* LN-type ZnTiO$_3$, +1.5% biaxial strain in the (0001) plane: DFT-r2SCAN strain normal to the (0001) plane -1.306 %
* rhombohedral Zr$_3$SeS$_5$ [No. 146], +1% biaxial strain in the (0001) plane: HSE06+D3 strain normal to the (0001) plane -0.397 %
* trigonal ScGa$_2$AlN$_4$ [No. 156], -3% biaxial strain in the (0001) plane: DFT-r2SCAN strain normal to the (0001) plane 1.924 %
* rhombohedral Pb$_4$SnSe$_2$Te$_3$ [No. 160], -4.5% biaxial strain in the (0001) plane: DFT-r2SCAN strain normal to the (0001) plane 4.802 %
* rhombohedral Sn$_4$Se$_3$Te [No. 166], +1.5% biaxial strain in the (0001) plane: DFT-PBEsol strain normal to the (0001) plane -1.605 %
* trigonal HfSnS$_4$ [No. 156], +1.5% biaxial strain in the (0001) plane: r2SCAN+D3(BJ) strain normal to the (0001) plane -0.862 %
* AlB5N6 [P3m1], +1.5% biaxial strain in the (0001) plane: DFT-r2SCAN strain normal to the (0001) plane -0.251 %
* rhombohedral GaN [No. 160], -1.6% biaxial strain in the (0001) plane: DFT-r2SCAN strain normal to the (0001) plane 0.728 %
* trigonal Sc$_3$Zn$_2$Ga [No. 164], -1.6% biaxial strain in the (0001) plane: DFT-r2SCAN strain normal to the (0001) plane 0.601 %
* trigonal Sc$_2$AlF$_9$ [No. 164], -1.6% biaxial strain in the (0001) plane: DFT-r2SCAN strain normal to the (0001) plane 2.032 %
* AlBAs2 [R3m], -2% biaxial strain in the (0001) plane: DFT-PBEsol strain normal to the (0001) plane 0.802 %
* rhombohedral In$_3$Ga$_2$As$_4$Sb [No. 160], +1% biaxial strain in the (0001) plane: DFT-r2SCAN strain normal to the (0001) plane -0.516 %
* trigonal AlBN$_2$ [No. 156], -1% biaxial strain in the (0001) plane: DFT-r2SCAN strain normal to the (0001) plane 0.341 %
* rhombohedral Zn$_3$MoO$_6$ [No. 146], -1% biaxial strain in the (0001) plane: DFT-r2SCAN strain normal to the (0001) plane 0.550 %
* rhombohedral AuSn$_2$Sb [No. 166], +3% biaxial strain in the (0001) plane: DFT-r2SCAN strain normal to the (0001) plane -4.015 %
* rhombohedral MgZrN$_2$ [No. 166], -2% biaxial strain in the (0001) plane: DFT-r2SCAN strain normal to the (0001) plane 0.749 %
* 4H hexagonal Ag, +1% biaxial strain in the (0001) plane: DFT-r2SCAN strain normal to the (0001) plane -0.809 %
* BaCdOSe [P63mc], -0.75% biaxial strain in the (0001) plane: DFT-r2SCAN strain normal to the (0001) plane 0.839 %
* GaAl3BAs5 [R3m], -1.5% biaxial strain in the (0001) plane: DFT-HSE06 strain normal to the (0001) plane 0.688 %
* Al2AsSb [P3m1], +1% biaxial strain in the (0001) plane: DFT-r2SCAN strain normal to the (0001) plane -0.415 %
* rhombohedral Cd$_2$Zn$_3$S$_2$Te$_3$ [No. 160], +1.6% biaxial strain in the (0001) plane: DFT-HSE06 strain normal to the (0001) plane -1.035 %
* trigonal NaInSe$_2$ [No. 164], -3% biaxial strain in the (0001) plane: DFT-r2SCAN strain normal to the (0001) plane 1.509 %
* rhombohedral Cd$_2$HfSnO$_6$ [No. 146], -1.5% biaxial strain in the (0001) plane: DFT-r2SCAN strain normal to the (0001) plane 1.729 %
* trigonal HfZrSe$_3$Te [No. 156], -1% biaxial strain in the (0001) plane: r2SCAN+rVV10 strain normal to the (0001) plane 0.490 %